- α-aluminium oxide, pair made of C incorporated on the O sublattice and Mg incorporated on the Al sublattice (CO–MgAl), charge -1, spin 1, about C1 symmetry, nucleus: Mg with 5 O at 1.93 to 2.17 Å and 1 C at 2.20 Å, part of the defect, 2.2 Å from the atom with the most spin: HSE06 (remark: the isotropic part lacks core polarization) isotropic ²⁵Mg hyperfine coupling a -6.46 MHz, axial ²⁵Mg hyperfine coupling b (A∥ = a + 2b) -1.31 MHz
- rock salt magnesium monoxide, pair made of B incorporated on the Mg sublattice and a missing O atom (BMg–VO), charge 0, spin 1/2, about Cs symmetry, nucleus: Mg with 5 O at 2.04 to 2.11 Å, 3.9 Å from the atom with the most spin: r2SCAN on HSE06 geometries (remark: the isotropic part lacks core polarization) isotropic ²⁵Mg hyperfine coupling a -27.0 MHz, axial ²⁵Mg hyperfine coupling b (A∥ = a + 2b) -1.88 MHz